α-quartz SiO2(0001) with 9.7 geminal silanols per nm², then modified (OH replaced by Cl: 9.7 per nm²), recoil ejection of OSiCl3 from the surface, kick along the outward normal to the group OSiCl3 as a whole, which has 1 O-Si bond to the surface and whose O lies 2.95 Å below the highest atom, 1.44 nm² cell at 0 K, one trajectory after a recoil of 21.11 eV by r2SCAN molecular dynamics => kinetic energy of the OSiCl3 along the normal (at 9.9 fs) 19.34 eV, kinetic energy of the OSiCl3 along the normal (at 20.25 fs) 16.62 eV, kinetic energy of the OSiCl3 along the normal (at 32.58 fs) 12.98 eV, kinetic energy of the OSiCl3 along the normal (at 45.79 fs) 9.43 eV, kinetic energy of the OSiCl3 along the normal (at 63.01 fs) 5.21 eV, kinetic energy of the OSiCl3 along the normal (at 82.93 fs) 4.49 eV